DFT results

Within r²SCAN, Hf3Sc2P6 [C2/m] is found to have a ΔEf of -1.35 eV atom⁻¹. Within r²SCAN, ZrS [C2/m] is found to have a ΔEf of -1.62 eV atom⁻¹. MgRu2S3 [I4/mmm] was studied in r²SCAN, where its ΔEf equals -0.69 eV atom⁻¹. YBa26O26N [I4mm] was studied in r2SCAN0, where its ΔEf equals -2.70 eV atom⁻¹.